Computed values

cubic CaYAgAl(110) surface (F4̄3m), 7.7 Å thick film by DFT-r2SCAN → mean nearest-neighbor separation 3.040 Å, film thickness (nucleus to nucleus) 5.633 Å, minimum interatomic distance 2.909 Å
tetragonal Na₂AgPO₄(100) surface (I4̄2m), 7.2 Å thick film by DFT-r2SCAN → mean nearest-neighbor separation 1.777 Å, film thickness (nucleus to nucleus) 6.750 Å, minimum interatomic distance 1.527 Å
Ti4N3 (I4/mmm), (100) surface, 4.2 Å film by DFT-r2SCAN → mean nearest-neighbor separation 2.053 Å, film thickness (nucleus to nucleus) 2.353 Å, minimum interatomic distance 2.005 Å
orthorhombic NaCuF₃(100) surface (Pnma), 8.3 Å thick film by DFT-HSE06 → mean nearest-neighbor separation 1.959 Å, film thickness (nucleus to nucleus) 7.630 Å, minimum interatomic distance 1.838 Å
hexagonal HfN(101̄0) surface (P6₃/mmc), 10.8 Å thick film by DFT-r2SCAN → mean nearest-neighbor separation 2.223 Å, film thickness (nucleus to nucleus) 9.543 Å, minimum interatomic distance 2.177 Å
tetragonal ScPt₂Zn(100) surface (I4̄m2), 5.7 Å thick film by DFT-r2SCAN → mean nearest-neighbor separation 2.678 Å, film thickness (nucleus to nucleus) 3.865 Å, minimum interatomic distance 2.619 Å
tetragonal HfZr₃NbN₅(110) surface (I4mm), 9.0 Å thick film by DFT-r2SCAN → mean nearest-neighbor separation 2.183 Å, film thickness (nucleus to nucleus) 7.260 Å, minimum interatomic distance 2.097 Å
laurite (RuS₂), (110) slab, 7.9 Å thick film by DFT-PBEsol → mean nearest-neighbor separation 2.202 Å, film thickness (nucleus to nucleus) 7.630 Å, minimum interatomic distance 2.142 Å
monoclinic MgAg₈Sn₂(001) surface (C2/m), 12.7 Å thick film by DFT-r2SCAN → mean nearest-neighbor separation 2.859 Å, film thickness (nucleus to nucleus) 11.65 Å, minimum interatomic distance 2.736 Å
orthorhombic LaNi₂Al₅(010) surface (Immm), 17.5 Å thick film by DFT-r2SCAN → mean nearest-neighbor separation 2.466 Å, film thickness (nucleus to nucleus) 16.51 Å, minimum interatomic distance 2.267 Å
Pt3In8Ga (Pm-3m), (111) surface, 3.7 Å film by DFT-r2SCAN → mean nearest-neighbor separation 2.737 Å, film thickness (nucleus to nucleus) 1.782 Å, minimum interatomic distance 2.717 Å
orthorhombic FeCo₃Pd₃(100) surface (Imm2), 5.3 Å thick film by DFT-PBEsol → mean nearest-neighbor separation 2.437 Å, film thickness (nucleus to nucleus) 4.070 Å, minimum interatomic distance 2.364 Å
NaMnSi₂O₆ pyroxene(110) surface, 12.6 Å thick film by DFT-r2SCAN → mean nearest-neighbor separation 1.715 Å, film thickness (nucleus to nucleus) 12.16 Å, minimum interatomic distance 1.604 Å
orthorhombic ZnV₂O₆(110) surface (Amm2), 5.6 Å thick film by DFT-PBEsol → mean nearest-neighbor separation 1.705 Å, film thickness (nucleus to nucleus) 4.477 Å, minimum interatomic distance 1.573 Å
hexagonal NiSn₃(101̄0) surface (P6₃/m), 12.2 Å thick film by DFT-r2SCAN → mean nearest-neighbor separation 2.680 Å, film thickness (nucleus to nucleus) 11.12 Å, minimum interatomic distance 2.583 Å
MoAl (P4/nmm), (100) surface, 6.4 Å film by DFT-r2SCAN → mean nearest-neighbor separation 2.559 Å, film thickness (nucleus to nucleus) 4.883 Å, minimum interatomic distance 2.469 Å